Computed values

Crystal; System; Method; Remark; Thermochemical onset at 0 K [eV]
the gas-phase dissociative ionization e⁻ + GeCl3(O2CH) → GeCl3⁺ + O2CH + 2 e⁻; -; CCSD(T)//ωB97X-D3(BJ); not checked against measurements; 12.49
gas-phase dissociative electron attachment e⁻ + Ni(MeCp)H → Ni(MeCp) + H⁻; -; CCSD(T)//ωB97X-D3(BJ); not checked against measurements; 2.10
electron-impact fragmentation of Cr(C₆H₆)(CO)₃ gas into the anion Cr(CO)₃⁻ and the cation C₆H₆⁺; -; ωB97M-V//ωB97X-D3(BJ); "not checked against measurements; the double hybrid and the other functionals disagree; a ground state's spin is unsure"; 10.64
gas-phase dissociative electron attachment e⁻ + BMe2(dmae) → BMe(dmae) + CH3⁻; dmae: 2-dimethylaminoethoxo; CCSD(T)//ωB97X-D3(BJ); not checked against measurements; 4.06
gas-phase dissociative ionization e⁻ + BCpMe2 → BCpMe + CH3⁺ + 2 e⁻; -; CCSD(T)//ωB97X-D3(BJ); not checked against measurements; 13.97
gas-phase dissociative electron attachment e⁻ + Mg(NH2)(NHtBu) → Mg(NHtBu)⁻ + NH2; -; ωB97M-V//ωB97X-D3(BJ); not checked against measurements; 2.55
the gas-phase dissociative ionization e⁻ + Zr(NMe2)3(SMe) → Zr(NMe2)2(SMe) + NMe2⁺ (rearranged) + 2 e⁻; -; r2SCAN-D4//ωB97X-D3(BJ); not checked against measurements; 9.59
gas-phase dissociative electron attachment e⁻ + MoO2(OiPr) → MoO(OiPr) + O⁻; -; CCSD(T)//ωB97X-D3(BJ); "not checked against measurements; some of this molecule's thresholds have a large triples correction"; 5.06
gas-phase dissociative electron attachment e⁻ + Ti(SiH3)(NMe2)3 → Ti(NMe2)3 + SiH3⁻; -; r2SCAN-D4//ωB97X-D3(BJ); not checked against measurements; 1.19
gas-phase dissociative ionization e⁻ + LaCl2(OtBu) → LaCl(OtBu)⁺ + Cl + 2 e⁻; -; PBE0-D3(BJ)//ωB97X-D3(BJ); not checked against measurements; 10.42
the gas-phase ion-pair formation e⁻ + MoO2H(iPr-amd) → Mo(O)H(iPr-amd)⁺ + O⁻ + e⁻; iPr-amd: N,N'-diisopropylacetamidinato; PBE0-D3(BJ)//ωB97X-D3(BJ); not checked against measurements; 11.20
gas-phase dissociative ionization e⁻ + TaCl4(NMe2) → TaCl4 + NMe2⁺ (rearranged) + 2 e⁻; -; B2GP-PLYP-D3(BJ)//ωB97X-D3(BJ); not checked against measurements; 9.19